DFT results

[HSE06+D3(BJ)//r2SCAN+rVV10] lone cobalt adatom on otherwise adsorbate-free β-Si3N4(0001), adsorption only, no surface reaction (remark: the same calculation in r2SCAN+rVV10 missed its lab check; the surface is metastable, as it has a lower form): binding energy against the free atom (positive if bound) = 4.00 eV
[r2SCAN+rVV10] single Ti adatom on Si(111), with one CH3 on each top Si atom, adsorption only, no surface reaction (remark: this method missed its lab check; an atom lies within the surface): binding energy against the free atom (positive if bound) = 2.19 eV
[PBEsol] a single Ag adatom on Ru(0001), unreacted with the surface (remark: the same calculation in r2SCAN+rVV10 missed its lab check): binding energy against the free atom (positive if bound) = 2.95 eV
[r2SCAN+rVV10] isolated Co adatom on clean, distorted cubic TaN(100), adsorption only, no surface reaction (remark: this method missed its lab check; the slab's magnetism may be an artefact; a soft, vacancy-free slab, unlike the real crystal): binding energy against the free atom (positive if bound) = 2.88 eV
[HSE06+D3(BJ)//r2SCAN+rVV10] single Pd adatom on hydroxylated α-Al2O3(0001), with 15.3 bridging OH per nm², adsorption only, no surface reaction (remark: the same calculation in r2SCAN+rVV10 missed its lab check; the program warned about an electronic state): binding energy against the free atom (positive if bound) = 1.10 eV
[r2SCAN+rVV10] single Cu adatom on α-cristobalite SiO2(101) with 4.9 NH2 per nm², adsorption only, no surface reaction (remark: this method missed its lab check; the surface is metastable, as it has a lower form): binding energy against the free atom (positive if bound) = 1.07 eV